Simulation summary

SevenNet-0 (machine-learned potential) predicts that Na3TaNb2O9 in Cmmm has a formation energy per atom of -2.5 eV/atom.
DFT (PBE) predicts that Sn3CO8 in P3m1 has a formation energy per atom of -1.0 eV/atom.
DFT (PBE) gives tetragonal yttrium niobate in I4_1/a a formation energy per atom of -3.2 eV/atom.
DFT (PBE) gives TlCuAl2O4 in P-6m2 a formation energy per atom of -2.0 eV/atom.